Relaxed structures from a DFT study of a free-standing 0.87 nm diameter [110] nanowire of Mo3Si (Pm-3n); 28 atoms per repeat

They can include metastable forms, forms that only their symmetry keeps from distorting, and reference structures, such as a clean host or a free molecule. Many lattices were held, and may come from another functional.

A wire (21 Mo and 7 Si atoms), relaxed in PBEsol:
28
Lattice="6.9143 0 0 0 19.6 0 0 -9.8 16.9741" pbc="T F F"
Mo 5.186 5.792 4.984
Si 3.418 4.135 5.996
Si 0.091 7.381 6.029
Mo 0.849 4.913 6.228
Mo 2.648 6.672 6.173
Mo 4.54 8.058 6.164
Mo 4.147 1.677 6.251
Mo 5.952 3.131 6.257
Mo 1.818 2.529 7.246
Mo 5.187 5.706 7.261
Si 3.494 0.866 8.487
Mo 6.1 1.643 8.487
Mo 4.314 3.298 8.487
Si 0.04 4.065 8.487
Mo 2.617 5.022 8.487
Mo 0.751 6.654 8.487
Si 3.392 7.493 8.487
Mo 5.828 8.169 8.487
Mo 1.818 2.529 9.728
Mo 5.187 5.706 9.713
Mo 4.147 1.677 10.723
Mo 5.952 3.131 10.717
Mo 0.849 4.913 10.747
Mo 2.648 6.672 10.801
Mo 4.54 8.058 10.81
Si 0.091 7.381 10.945
Si 3.418 4.136 10.978
Mo 5.186 5.792 11.99

A wire (21 Mo and 7 Si atoms), relaxed in r2SCAN:
28
Lattice="6.9143 0 0 0 19.6 0 0 -9.8 16.9741" pbc="T F F"
Mo 5.215 5.726 4.961
Si 3.412 4.127 5.987
Si 0.078 7.387 6.009
Mo 4.539 8.099 6.149
Mo 4.153 1.655 6.233
Mo 5.949 3.112 6.233
Mo 0.855 4.916 6.22
Mo 2.658 6.703 6.155
Mo 1.806 2.515 7.244
Mo 5.176 5.724 7.245
Si 3.508 0.851 8.487
Mo 6.112 1.627 8.487
Mo 4.331 3.291 8.487
Si 0.028 4.077 8.487
Mo 2.614 5.024 8.487
Mo 0.768 6.686 8.487
Si 3.376 7.514 8.487
Mo 5.787 8.204 8.487
Mo 1.806 2.515 9.73
Mo 5.176 5.724 9.729
Mo 4.153 1.655 10.741
Mo 5.949 3.112 10.741
Mo 0.855 4.916 10.754
Mo 2.658 6.703 10.819
Mo 4.539 8.099 10.825
Si 3.412 4.127 10.987
Si 0.078 7.386 10.965
Mo 5.215 5.726 12.013
